Au$_3$Sn (space group Imm2) by LAK (remark: doubtful: it includes the strain energy of another functional's geometry) → E$_{form}$ 0.11 eV/atom
La$_2$CoPdGe$_4$Si$_2$ (space group P4mm), m/n superlattice, m = 2, n = 2 by PET-OMat-S (machine-learned potential) → E$_{form}$ -0.65 eV/atom
HfZrN (space group P2/m) by DFT (LDA) (remark: doubtful: it includes the strain energy of another functional's geometry) → E$_{form}$ -1.44 eV/atom
MgCdSc4O2 (space group R-3m), 2 + 2 superlattice by DFT-r2SCAN → E$_{form}$ -1.65 eV/atom
TaNbS4 (space group P3m1), 2 + 2 superlattice by HSE06+D3(BJ) → E$_{form}$ -1.27 eV/atom
TiSiO$_4$ (space group I4$_1$md) by DFT-PBEsol → E$_{form}$ -2.91 eV/atom
BaSrO$_4$ (space group P$\bar{1}$), m/n superlattice, m = 2, n = 2 by DFT-HSE06 → E$_{form}$ -1.96 eV/atom
InGaBiAs (space group Pmm2), m/n superlattice, m = 1, n = 1 by DFT-HSE06 (remark: doubtful: it includes the strain energy of another functional's geometry) → E$_{form}$ -0.17 eV/atom
Zn$_2$Sn$_2$Ge$_2$P$_2$BiAs (space group P1), m/n superlattice, m = 1, n = 1 by DFT-r2SCAN → E$_{form}$ 0.03 eV/atom
Zn$_2$Cd$_2$S$_2$SeTe (space group C2), m/n superlattice, m = 1, n = 1 by BLYP (remark: doubtful: it includes the strain energy of another functional's geometry) → E$_{form}$ -0.65 eV/atom
Cr2Ga (space group I4/mmm) by DFT-r2SCAN → E$_{form}$ 0.13 eV/atom
NaCaCl$_3$ (space group R3c) by DFT-r2SCAN → E$_{form}$ -2.46 eV/atom